With HSE06 hybrid DFT, we obtain for the point defect W<sub>V</sub> (next to 3 Ge and 7 Si) in Ge<sub>3</sub>Mo<sub>2</sub>Si<sub>5</sub>V<sub>2</sub> (space group No. 38) (1 out of 6) a substitution energy of 0.3 eV.
Calculations on C<sub>3</sub>NbTa<sub>2</sub>(001) (space group No. 63) (film thickness 6.7 Å) with DFT-LDA yield an electronic DOS in a window of about ±0.2 eV centered on the Fermi energy of 0.367 states/eV per atom.
Calculations on NiYZn<sub>3</sub>(001) (space group No. 11) (film thickness 13.0 Å) with HSE06 hybrid DFT yield an electronic DOS in a window of about ±0.2 eV centered on the Fermi energy of 0.522 states/eV per atom.
With DFT (PBEsol), we obtain for BaSrNCl (space group R3m) a formation energy of -1.5 eV/atom.
With LAK, we obtain for dialuminum trisulfide(100) (space group No. 12) (film thickness 7.4 Å) an ionization potential (IP) of 6.6 eV.
With DFT-LDA, we obtain for the point defect Pt<sub>Te</sub> (site 3 of 5) in Ga<sub>7</sub>Te<sub>10</sub> (space group No. 155) (1 out of 20) (remark: doubtful: it includes the strain energy of another functional's geometry) a substitution energy of 1.0 eV.
Calculations on Mn substituting for Rh in KRhTe2 (space group R3m) (1 in 7) with r2SCAN+rVV10 yield a substitution energy of 0.1 eV.
Calculations on Co<sub>2</sub>Ni<sub>2</sub>Pd<sub>3</sub> (space group No. 160) with SevenNet-l3i5 (machine-learned potential) yield a C<sub>44</sub> of 54.33 GPa, a VRH Poisson's ratio of 0.347, a longitudinal sound velocity v<sub>l</sub> (polycrystalline) of 5.255 km s⁻¹, a polycrystalline transverse sound velocity of 2.542 km s⁻¹ and a θ<sub>D</sub>^el of 360.8 K.
Calculations on Rb<sub>2</sub>SnTe<sub>4</sub>Zn<sub>2</sub> (space group No. 12) with r2SCAN+D3(BJ)+SOC yield a calculated smallest valence-to-conduction band gap at the same k-point of 1.012 eV.
With WC, we obtain for the point defect Zn<sub>Tl</sub> in Br<sub>2</sub>Cl<sub>4</sub>PdTl<sub>2</sub> (space group No. 139) (1 out of 8) a substitution energy of 0.9 eV.
With DFT-LDA, we obtain for the point defect Mg<sub>Zn</sub> (q = 0) (site 2 of 7) in MgS<sub>7</sub>TeZn<sub>7</sub> (space group No. 1) (32-site supercell, all Δμ = 0 relative to the elemental phases) (remark: doubtful: it includes the strain energy of another functional's geometry) an E<sub>form</sub> of -1.3 eV.
With r2SCAN meta-GGA, we obtain for Ru2Co3Ni9Zn2 (space group Fmm2) (remark: doubtful: it includes the strain energy of another functional's geometry) an alloy formation enthalpy from the P4/mmm parent compounds RuNi<sub>6</sub>Zn and RuCo<sub>6</sub>Zn of -17.37 meV/atom.